Simulation summary

Formula & Case & Theory & Remark & Result \\
\hline
zeta-niobium pentoxide & argon interstitial & HSE06 & the guest may have taken a host atom's site & distance from the Ar atom to its nearest neighbour, O (charge +3) 2.58 Å \\
α-tellurium dioxide & argon interstitial & DD-RSH-CAM & this charge state isn't settled & distance from the Ar atom to its nearest neighbour, O (charge 0) 2.58 Å \\